When vacancy-ordered double perovskite Rb₂SeBr₆ is calculated with r2SCAN, the minimum optical phonon frequency ω_min at the Γ point (imaginary modes negative) is 18.08 cm⁻¹.

We ran LDA on chalcopyrite-type zinc tin phosphide (+0.8% uniaxial strain along [001]) and found that its minimum optical phonon frequency ω_min at the Γ point (imaginary modes negative) is 83.39 cm⁻¹.

When PdAlSn (space group F4̄3m) is calculated with PBEsol, the minimum optical phonon frequency ω_min at the Γ point (imaginary modes negative) is 174.8 cm⁻¹.

We ran r2SCAN on PdAl2 (space group Fm-3m) (+1.2% biaxial strain in the (001) plane) and found that its minimum optical phonon frequency ω_min at the Γ point (imaginary modes negative) is 234.9 cm⁻¹.

When zincblende cadmium selenide (space group F4̄3m) (-3% biaxial strain in the (110) plane) is calculated with LDA, the minimum optical phonon frequency ω_min at the Γ point (imaginary modes negative) is 182.8 cm⁻¹.

We ran PBEsol on Sc₆As₂PS₃ (space group C2/m) and found that its minimum optical phonon frequency ω_min at the Γ point (imaginary modes negative) is 123.6 cm⁻¹.

We ran PBEsol on KNaLiAs (space group R3m) and found that its minimum optical phonon frequency ω_min at the Γ point (imaginary modes negative) is 87.41 cm⁻¹.

When NaBaAgSnS₄ (space group I4̄) (at 3 GPa) is calculated with PBEsol, the minimum optical phonon frequency ω_min at the Γ point (imaginary modes negative) is 36.03 cm⁻¹, the mean electronic dielectric constant ε∞ is 6.349, the isotropically averaged refractive index n(λ → ∞) is 2.520 and the Δn (ne − no) is -0.163.